[r2SCAN, with independent particles] Pr3PbTe2 (Immm): 365 nm k value of the film = 1.65, index of refraction of the film at 365 nm = 2.55